compound  symmetry  system  functional  remark  result
HfSiC2  Pmc21  -  r2SCAN  -  crystal density 7.556 g/cm^3; average nearest-neighbor distance 1.946 Å; lattice parameter along the a axis 3.340 Å; lattice parameter b 6.154 Å; c 4.932 Å; Hf-site bond length averaged over the 5 nearest neighbours 2.278 Å
Mg1 Pd2 Ti1  Fm-3m  fixed MgHfPd₂ cell  HSE06  without LO-TO splitting  highest phonon wavenumber at q = 0 (without LO–TO splitting) 251 cm-1
Cr3 N1  P6₃22  biaxial ε_∥ = -4.5%, (0001) plane  PET-OMat-S (machine-learned potential)  -  energy relative to the unstrained structure 54.55 meV/atom; direction-averaged in-plane stress σ_ip (positive for tension) -20.25 GPa
Fe3 La1 O9 Sr2  P-3m1  -  PBEsol  -  mean atomic volume 10.9 Å³/atom